{"formula": "ordered Ge₀.₅Si₀.₅C", "sg": "P6̄m2, #187", "xc": "r2SCAN+rVV10", "incompressibility [GPa]": 88}